DFT results

* In3SeF7, bromine-on-fluorine substitution (Br_{F}) (site 1 of 3) in a sheet, on 1 of 21 sublattice sites: r2SCAN+rVV10 (remark: doubtful: it includes the strain energy of another functional's geometry) energy of substitution 1.66 eV
* Ag2AlTe3 (#9), chlorine-on-tellurium substitution (Cl_{Te}) (site 3 of 3), on 1 of 18 sublattice sites: HSE06 (remark: doubtful: it includes the strain energy of another functional's geometry) energy of substitution -1.62 eV
* chalcostibite CuSbS2, silicon-on-sulfur substitution (Si_{S}) (3-fold site), on 1 of 16 sublattice sites: HSE06 (remark: doubtful) energy of substitution 2.86 eV
* La2PtAs2 (#194), bismuth-on-arsenic substitution (Bi_{As}) (6-fold site), on 1 of 12 sublattice sites: r2SCAN+D3(BJ) energy of substitution 1.26 eV